DFT results

1. trigonal KLi2AcBi2 (#164): r2SCAN total magnetic moment per atom 0.0 μ_B/atom
2. monoclinic MgFe3B8O16 (#5): r2SCAN+U (remark: the magnetic order is undecided) total magnetic moment per atom 0.1 μ_B/atom
3. tetragonal Pt2NiGe (#140): r2SCAN total magnetic moment per atom 0.0 μ_B/atom
4. hexagonal CaMgN2 (#194): HSE06 total magnetic moment per atom 0.0 μ_B/atom
5. hexagonal TiPtSi (#189): r2SCAN total magnetic moment per atom 0.0 μ_B/atom
6. tetragonal Mo2CrB2 (#127): PBEsol total magnetic moment per atom 0.0 μ_B/atom
7. defect chalcopyrite HgIn2Te4: r2SCAN+rVV10 total magnetic moment per atom 0.0 μ_B/atom
8. cubic NiTe2 (#205): r2SCAN total magnetic moment per atom 0.0 μ_B/atom
9. orthorhombic NaSr2ScSe4 (#65): r2SCAN total magnetic moment per atom 0.0 μ_B/atom
10. cubic V3MoC4 (#221): r2SCAN total magnetic moment per atom 0.0 μ_B/atom
11. orthorhombic Sc2NiB2 (#47): PBE total magnetic moment per atom 0.0 μ_B/atom
12. monoclinic CsRb2InF6 (#7): r2SCAN total magnetic moment per atom 0.0 μ_B/atom
13. tetragonal ScFe2B2 (#139): r2SCAN (remark: the magnetic order is undecided) total magnetic moment per atom 0.7 μ_B/atom
14. tetragonal RbNaO (#129): PBE total magnetic moment per atom 0.0 μ_B/atom
15. cubic TiMoBe4 (#216): r2SCAN total magnetic moment per atom 0.0 μ_B/atom
16. orthorhombic LiCrTiO4 (#26): r2SCAN+U total magnetic moment per atom 0.0 μ_B/atom